Relaxed structures from a DFT study of Si on Ga's site at the Ga core of the 90° Shockley partial in GaP (F-43m)

They can include metastable forms and reference structures, such as a clean host or a free molecule. Learned potentials proposed many of the starting structures, and made any amorphous part.

The defect in the dipole's cell (Ga287P288Si, charge +3), relaxed in r2SCAN:
576
Lattice="18.8726 -18.9398 0.0166 21.1277 18.9398 -0.0294 0 0 15.4207" pbc="T T T"
P 19.639 -16.178 0.018
Ga 21.837 -15.373 0.024
P 15.073 -13.017 0.014
P 21.743 -13.012 0.014
Ga 17.303 -12.225 0.012
Ga 23.93 -12.18 0.009
P 10.558 -9.866 0.023
P 23.916 -9.833 0.003
Ga 19.504 -9.072 0.003
P 26.156 -6.706 0
Ga 28.376 -5.961 0.017
Ga 8.262 -5.89 0.021
P 28.441 -3.595 0.012
P 34.836 -3.647 -0.008
P 8.173 -3.523 0.024
Ga 3.653 -2.759 0.022
Ga 1.049 0.398 0.025
P 34.082 2.71 0.005
P 7.348 2.779 0.014
P 13.792 2.916 0.044
Ga 16.02 3.638 0.013
Ga 36.309 3.559 -0.009
P 22.685 5.925 -0.008
P 29.431 5.861 0.033
P 16.083 5.965 -0.006
Ga 18.298 6.736 -0.008
Ga 24.929 6.704 -0.001
Ga 31.677 6.679 0.001
P 11.675 9.042 -0.002
P 18.299 9.08 -0.002
P 24.957 9.07 -0.002
Ga 13.881 9.82 0.021
Ga 20.513 9.873 -0.008
Ga 27.194 9.859 0.011
P 20.466 12.23 -0.01
P 27.165 12.23 -0.002
Ga 16.053 12.947 -0.009
Ga 22.682 13.019 -0.01
P 22.567 15.379 -0.018
Ga 18.129 16.15 -0.02
P 3.3 -0.404 0.084
Ga 7.565 0.394 0.086
Ga 29.417 3.472 0.086
P 13.854 12.16 0.067
Ga 30.662 -2.893 0.222
Ga 13.383 0.578 0.217
P 31.265 -0.602 0.749
Ga 11.176 0.585 1.298
P 33.331 -0.602 1.642
P 11.771 -3.434 1.796
Ga 23.423 0.41 1.843
P 10.626 2.877 1.835
P 16.326 -16.173 1.94
Ga 18.541 -15.371 1.947
P 18.426 -13.013 1.94
P 25.033 -12.977 1.921
Ga 13.913 -12.261 1.942
Ga 20.639 -12.221 1.94
P 13.909 -9.873 1.935
P 20.609 -9.861 1.931
P 27.211 -9.844 1.915
Ga 16.154 -9.08 1.933
Ga 22.819 -9.063 1.931
Ga 29.432 -9.132 1.925
P 29.433 -6.803 1.932
P 16.198 -6.705 1.928
P 22.854 -6.706 1.924
P 9.451 -6.639 1.941
Ga 18.445 -5.924 1.925
Ga 25.069 -5.929 1.924
Ga 11.707 -5.833 1.878
P 18.577 -3.556 1.92
P 25.164 -3.569 1.915
Ga 33.753 -2.923 1.932
Ga 20.827 -2.751 1.913
Ga 27.381 -2.823 1.931
Ga 14.12 -2.721 1.886
P 27.705 -0.463 1.86
P 14.663 -0.398 1.92
P 21.16 -0.397 1.881
Ga 16.858 0.397 1.918
Ga 37.761 0.409 1.902
P 4.071 2.763 1.932
P 17.06 2.76 1.913
P 23.698 2.762 1.903
Ga 32.839 3.429 1.932
Ga 25.982 3.524 1.914
Ga 6.229 3.619 1.901
Ga 19.28 3.568 1.915
Si 12.718 3.682 1.878
P 32.793 5.833 1.921
P 12.766 5.934 1.916
P 19.369 5.923 1.919
P 26.056 5.897 1.922
Ga 15.002 6.715 1.924
Ga 21.593 6.724 1.921
Ga 8.344 6.767 1.875
P 14.975 9.05 1.945
P 21.617 9.083 1.922
P 28.335 9.062 1.939
Ga 17.189 9.842 1.927
Ga 23.845 9.874 1.924
P 17.148 12.194 1.929
P 23.813 12.238 1.92
Ga 19.348 13.001 1.919
Ga 26.041 13.038 1.927
P 19.237 15.359 1.909
Ga 21.43 16.167 1.91
P 21.12 18.529 1.922
Ga 9.44 -9.039 1.954
Ga 31.629 -6.053 2.037
P 4.824 -3.535 1.955
Ga 7.05 -2.699 1.988
Ga 4.436 0.408 1.999
Ga 28.313 6.67 1.964
P 6.725 -0.341 2.129
P 30.49 2.653 2.065
P 31.589 -3.718 2.171
Ga 29.859 0.364 2.373
P 11.32 -0.346 3.522
Ga 26.602 0.385 3.741
Ga 34.302 0.385 3.717
P 13.727 2.808 3.73
Ga 26.106 -9.099 3.848
P 12.815 -6.641 3.834
P 28.33 -3.769 3.847
P 21.892 -3.554 3.843
P 15.191 -3.525 3.845
Ga 17.486 -2.76 3.846
Ga 24.119 -2.762 3.84
Ga 10.74 -2.66 3.769
P 24.392 -0.406 3.813
P 36.6 -0.417 3.765
Ga 13.524 0.399 3.774
Ga 20.125 0.407 3.839
P 34.052 2.734 3.839
P 20.352 2.764 3.841
P 7.303 2.883 3.835
Ga 36.301 3.549 3.829
Ga 15.976 3.583 3.807
Ga 22.6 3.565 3.836
Ga 9.472 3.71 3.781
P 22.699 5.928 3.844
P 9.452 6.027 3.796
Ga 18.279 6.712 3.844
Ga 24.943 6.716 3.847
P 11.673 9.072 3.84
P 24.979 9.09 3.848
Ga 20.504 9.863 3.849
P 20.462 12.22 3.847
P 27.221 12.287 3.849
Ga 22.676 13.013 3.845
P 22.56 15.372 3.839
Ga 18.127 16.169 3.827
P 19.654 -16.176 3.873
Ga 21.853 -15.374 3.877
P 15.068 -13.027 3.865
P 21.742 -13.019 3.868
Ga 17.3 -12.232 3.865
Ga 23.937 -12.218 3.86
P 10.559 -9.872 3.875
P 17.276 -9.866 3.86
P 23.904 -9.87 3.857
Ga 19.504 -9.077 3.858
Ga 12.792 -9.04 3.855
P 26.114 -6.764 3.851
P 19.546 -6.713 3.852
Ga 28.336 -6.088 3.859
Ga 15.084 -5.9 3.852
Ga 21.77 -5.916 3.851
Ga 8.338 -5.789 3.874
P 34.843 -3.622 3.876
P 8.36 -3.367 3.877
Ga 3.641 -2.766 3.875
P 3.328 -0.404 3.9
P 17.877 -0.41 3.856
Ga 1.086 0.404 3.861
P 27.074 2.714 3.868
P 16.057 5.925 3.854
P 29.426 5.856 3.919
Ga 11.658 6.745 3.852
Ga 31.679 6.669 3.857
P 18.29 9.061 3.851
Ga 13.889 9.811 3.881
Ga 27.22 9.896 3.859
P 13.87 12.141 3.921
Ga 16.052 12.963 3.862
Ga 29.403 3.466 3.984
Ga 30.445 -2.922 4.1
Ga 7.711 0.574 4.116
P 29.878 -0.615 4.643
Ga 9.959 0.635 5.135
P 27.802 -0.607 5.508
P 33.423 -0.468 5.691
Ga 37.732 0.4 5.705
P 10.508 2.861 5.684
Ga 12.679 3.631 5.679
Ga 8.354 6.76 5.745
P 21.124 18.539 5.745
P 16.306 -16.179 5.789
Ga 18.53 -15.38 5.797
P 18.418 -13.02 5.795
P 25.038 -12.975 5.799
Ga 13.946 -12.221 5.793
Ga 20.634 -12.229 5.794
P 20.603 -9.868 5.789
P 13.925 -9.846 5.781
P 27.218 -9.846 5.775
Ga 16.166 -9.069 5.785
Ga 22.814 -9.074 5.783
Ga 29.437 -9.123 5.794
Ga 9.441 -9.043 5.803
P 29.435 -6.788 5.803
P 16.206 -6.699 5.775
P 22.843 -6.719 5.78
P 9.451 -6.641 5.8
Ga 25.058 -5.957 5.779
Ga 18.451 -5.922 5.779
Ga 11.705 -5.839 5.779
P 4.815 -3.554 5.793
P 18.582 -3.556 5.771
P 25.132 -3.605 5.776
P 11.758 -3.432 5.777
Ga 27.344 -2.915 5.758
Ga 14.083 -2.753 5.789
Ga 20.832 -2.754 5.773
Ga 33.734 -2.832 5.788
Ga 7.037 -2.717 5.793
P 14.496 -0.382 5.755
P 21.153 -0.4 5.778
Ga 16.797 0.41 5.761
Ga 23.389 0.42 5.761
P 4.082 2.771 5.79
P 17.003 2.766 5.753
P 23.679 2.77 5.774
Ga 32.922 3.538 5.805
Ga 6.25 3.623 5.783
Ga 19.254 3.562 5.758
Ga 25.949 3.551 5.771
P 19.358 5.918 5.773
P 26.045 5.916 5.783
P 32.842 5.905 5.782
P 12.758 5.959 5.759
Ga 14.972 6.718 5.779
Ga 21.589 6.714 5.771
Ga 28.299 6.695 5.82
P 14.983 9.054 5.805
P 21.614 9.075 5.774
P 28.33 9.079 5.794
Ga 17.194 9.838 5.779
Ga 23.844 9.864 5.775
P 17.158 12.185 5.78
P 23.81 12.228 5.771
Ga 19.352 13.01 5.772
Ga 26.037 13.024 5.772
P 19.238 15.371 5.759
Ga 21.433 16.176 5.764
Ga 31.638 -6.043 5.862
P 31.606 -3.704 5.946
P 6.55 -0.388 5.912
Ga 4.331 0.409 5.857
P 30.685 2.7 5.926
Ga 31.286 0.406 6.229
P 10.038 -0.327 7.446
P 24.545 -0.406 7.627
Ga 26.855 0.387 7.579
Ga 34.538 0.371 7.572
Ga 9.461 3.676 7.617
P 19.651 -16.175 7.725
Ga 21.851 -15.372 7.729
P 15.073 -13.016 7.724
P 21.748 -13.012 7.722
Ga 17.303 -12.223 7.725
Ga 23.936 -12.183 7.715
P 10.558 -9.865 7.733
P 17.275 -9.856 7.719
P 23.92 -9.836 7.71
Ga 12.8 -9.064 7.712
Ga 19.505 -9.072 7.717
Ga 26.131 -9.059 7.702
P 12.837 -6.679 7.691
P 19.544 -6.706 7.712
P 26.158 -6.711 7.708
Ga 28.377 -5.964 7.725
Ga 8.278 -5.878 7.729
Ga 15.096 -5.919 7.705
Ga 21.772 -5.915 7.709
P 28.442 -3.598 7.721
P 34.836 -3.646 7.702
P 8.206 -3.502 7.731
P 15.222 -3.544 7.695
P 21.897 -3.549 7.704
Ga 3.663 -2.757 7.731
Ga 17.499 -2.766 7.699
Ga 24.129 -2.753 7.699
Ga 10.444 -2.689 7.651
P 17.823 -0.408 7.695
P 36.743 -0.423 7.663
Ga 1.058 0.401 7.732
Ga 20.07 0.409 7.688
Ga 13.866 0.634 7.7
P 27.109 2.732 7.674
P 34.082 2.711 7.715
P 7.332 2.793 7.707
P 20.322 2.763 7.693
P 13.741 2.911 7.663
Ga 16.003 3.613 7.692
Ga 22.576 3.568 7.695
Ga 36.309 3.561 7.702
P 16.058 5.948 7.706
P 22.683 5.926 7.704
P 29.431 5.861 7.744
P 9.457 5.999 7.666
Ga 11.666 6.729 7.689
Ga 18.281 6.722 7.702
Ga 24.929 6.707 7.71
Ga 31.677 6.68 7.712
P 11.672 9.056 7.699
P 18.293 9.071 7.709
P 24.96 9.074 7.708
Ga 13.88 9.823 7.735
Ga 20.509 9.868 7.702
Ga 27.198 9.866 7.722
P 20.467 12.227 7.7
P 27.176 12.242 7.708
Ga 16.053 12.948 7.702
Ga 22.684 13.02 7.699
P 22.574 15.381 7.692
Ga 18.127 16.15 7.69
P 3.316 -0.4 7.793
Ga 7.672 0.431 7.791
Ga 29.417 3.472 7.798
P 13.854 12.163 7.776
Ga 30.662 -2.894 7.932
P 31.265 -0.602 8.458
P 33.331 -0.601 9.352
Ga 10.628 0.636 9.445
P 11.754 -3.466 9.53
P 16.33 -16.171 9.648
P 18.429 -13.012 9.649
P 25.036 -12.972 9.631
Ga 20.642 -12.223 9.648
P 13.908 -9.87 9.646
P 20.612 -9.863 9.641
P 27.215 -9.845 9.626
Ga 16.152 -9.075 9.647
Ga 22.824 -9.067 9.641
Ga 29.436 -9.13 9.636
P 29.434 -6.802 9.643
P 16.193 -6.695 9.646
P 22.857 -6.71 9.635
Ga 11.701 -5.861 9.597
Ga 18.442 -5.919 9.639
Ga 25.073 -5.933 9.633
P 25.168 -3.574 9.626
P 18.567 -3.549 9.638
Ga 33.753 -2.922 9.642
Ga 14.079 -2.762 9.597
Ga 20.82 -2.75 9.627
Ga 27.384 -2.827 9.643
P 27.709 -0.467 9.572
P 14.5 -0.398 9.647
P 21.139 -0.396 9.606
Ga 16.788 0.412 9.622
Ga 23.41 0.409 9.559
Ga 37.758 0.411 9.606
P 4.076 2.767 9.641
P 17.014 2.765 9.623
P 23.687 2.761 9.614
P 10.487 2.926 9.59
Ga 32.84 3.43 9.643
Ga 25.975 3.522 9.625
Ga 6.231 3.628 9.62
Ga 19.253 3.563 9.623
P 32.793 5.834 9.631
P 19.355 5.919 9.63
P 26.052 5.895 9.632
P 12.752 5.977 9.627
Ga 14.973 6.718 9.641
Ga 21.583 6.72 9.63
Ga 8.35 6.765 9.591
P 21.614 9.081 9.632
P 28.332 9.059 9.65
Ga 17.189 9.846 9.638
Ga 23.844 9.874 9.634
P 17.15 12.197 9.639
P 23.817 12.241 9.63
Ga 19.35 13.002 9.629
Ga 26.046 13.044 9.637
P 19.238 15.36 9.617
Ga 21.431 16.168 9.617
P 21.115 18.529 9.621
Ga 18.547 -15.37 9.654
Ga 13.913 -12.26 9.652
Ga 9.436 -9.046 9.665
P 9.443 -6.646 9.655
Ga 31.629 -6.052 9.747
P 4.835 -3.526 9.665
Ga 7.066 -2.688 9.692
Ga 4.463 0.415 9.698
Ga 12.703 3.653 9.654
Ga 28.31 6.667 9.675
P 14.982 9.056 9.655
P 6.778 -0.321 9.821
P 30.491 2.652 9.776
P 31.589 -3.717 9.881
Ga 29.861 0.363 10.084
P 11.305 -0.403 11.4
Ga 26.602 0.382 11.449
Ga 34.303 0.385 11.427
Ga 24.119 -2.766 11.548
Ga 10.706 -2.729 11.512
P 24.392 -0.409 11.519
P 36.601 -0.416 11.473
Ga 20.059 0.408 11.546
P 34.053 2.734 11.548
Ga 36.303 3.549 11.538
Ga 22.581 3.56 11.545
P 9.452 6.043 11.524
P 22.559 15.372 11.546
Ga 18.128 16.17 11.536
P 19.656 -16.175 11.581
Ga 21.856 -15.374 11.591
P 15.069 -13.027 11.575
P 21.743 -13.019 11.577
Ga 17.301 -12.232 11.574
Ga 23.939 -12.22 11.574
P 10.558 -9.874 11.586
P 17.277 -9.865 11.569
P 23.906 -9.872 11.568
Ga 19.506 -9.078 11.567
Ga 26.109 -9.1 11.559
Ga 12.792 -9.044 11.569
P 26.117 -6.765 11.562
P 19.547 -6.713 11.561
P 12.812 -6.646 11.554
Ga 28.339 -6.091 11.572
Ga 15.074 -5.882 11.57
Ga 21.772 -5.918 11.559
Ga 8.328 -5.802 11.591
P 28.332 -3.772 11.559
P 21.892 -3.556 11.551
P 34.844 -3.62 11.585
P 15.164 -3.495 11.573
P 8.336 -3.38 11.599
Ga 3.638 -2.764 11.581
Ga 17.462 -2.749 11.559
P 3.316 -0.403 11.58
P 17.775 -0.391 11.584
Ga 1.079 0.405 11.555
Ga 13.501 0.439 11.61
P 27.072 2.712 11.575
P 13.744 2.784 11.559
P 20.324 2.762 11.551
P 7.264 2.897 11.576
Ga 15.963 3.568 11.561
Ga 9.423 3.729 11.561
P 16.046 5.916 11.563
P 22.69 5.924 11.552
P 29.425 5.854 11.628
Ga 18.266 6.706 11.558
Ga 24.936 6.711 11.557
Ga 31.679 6.667 11.567
Ga 11.664 6.758 11.553
P 11.669 9.084 11.561
P 18.287 9.058 11.561
P 24.974 9.085 11.558
Ga 13.888 9.813 11.59
Ga 20.501 9.86 11.559
Ga 27.215 9.89 11.57
P 13.872 12.143 11.632
P 20.461 12.219 11.556
P 27.214 12.281 11.561
Ga 16.053 12.965 11.572
Ga 22.675 13.012 11.555
Ga 29.402 3.465 11.693
Ga 30.447 -2.923 11.811
Ga 7.709 0.596 11.847
P 29.88 -0.616 12.354
Ga 9.904 0.593 12.975
P 27.803 -0.608 13.217
P 33.426 -0.468 13.402
Ga 37.734 0.399 13.413
P 10.513 2.838 13.414
P 21.127 18.54 13.449
P 16.304 -16.18 13.498
Ga 18.528 -15.382 13.505
P 18.418 -13.021 13.504
P 25.031 -12.973 13.518
Ga 13.947 -12.223 13.503
Ga 20.634 -12.23 13.504
P 20.604 -9.869 13.497
P 13.926 -9.848 13.493
P 27.215 -9.84 13.493
Ga 16.165 -9.066 13.493
Ga 22.814 -9.074 13.492
Ga 29.436 -9.124 13.514
Ga 9.438 -9.047 13.514
P 29.435 -6.788 13.521
P 16.205 -6.695 13.482
P 22.844 -6.72 13.489
P 9.446 -6.647 13.515
Ga 25.059 -5.957 13.489
Ga 18.45 -5.918 13.485
Ga 11.701 -5.845 13.502
P 4.798 -3.56 13.503
P 18.576 -3.553 13.473
P 25.133 -3.606 13.485
P 11.751 -3.443 13.511
Ga 27.344 -2.915 13.468
Ga 20.825 -2.754 13.476
Ga 33.736 -2.832 13.498
Ga 7.008 -2.709 13.513
Ga 14.067 -2.69 13.53
P 21.137 -0.399 13.466
Ga 4.285 0.401 13.548
Ga 16.682 0.408 13.53
Ga 23.378 0.418 13.458
P 4.066 2.768 13.513
P 17.001 2.76 13.497
P 23.674 2.768 13.477
Ga 25.945 3.549 13.477
Ga 32.923 3.537 13.515
Ga 6.233 3.624 13.53
Ga 12.693 3.621 13.479
Ga 19.246 3.556 13.484
P 19.356 5.915 13.483
P 26.042 5.913 13.491
P 32.843 5.904 13.493
P 12.757 5.954 13.467
Ga 14.972 6.715 13.491
Ga 21.585 6.711 13.481
Ga 28.297 6.692 13.529
Ga 8.346 6.768 13.463
P 14.983 9.053 13.514
P 21.611 9.072 13.485
P 28.328 9.075 13.505
Ga 17.194 9.838 13.489
Ga 23.84 9.859 13.486
P 17.158 12.185 13.489
P 23.803 12.223 13.482
Ga 19.352 13.01 13.481
Ga 26.029 13.019 13.484
P 19.237 15.371 13.468
Ga 21.433 16.176 13.472
Ga 31.638 -6.043 13.573
P 6.477 -0.386 13.592
P 14.381 -0.319 13.633
P 30.686 2.699 13.635
P 31.607 -3.704 13.658
Ga 31.287 0.405 13.94
P 9.768 -0.374 15.144
Ga 10.394 -2.684 15.348
P 24.542 -0.405 15.325
Ga 26.853 0.388 15.284
Ga 34.541 0.37 15.284
Ga 9.488 3.663 15.342
P 17.276 -9.858 15.425
Ga 12.8 -9.064 15.424
Ga 26.125 -9.053 15.415
P 12.841 -6.682 15.405
P 19.544 -6.707 15.417
Ga 15.099 -5.913 15.413
Ga 21.772 -5.914 15.416
P 15.227 -3.545 15.401
P 21.896 -3.548 15.407
Ga 17.5 -2.764 15.406
Ga 24.127 -2.751 15.405
P 17.843 -0.411 15.391
P 36.749 -0.423 15.375
Ga 20.076 0.407 15.386
P 27.109 2.733 15.38
P 20.338 2.761 15.404
Ga 22.584 3.567 15.405
P 9.449 5.989 15.378
Ga 11.657 6.713 15.382
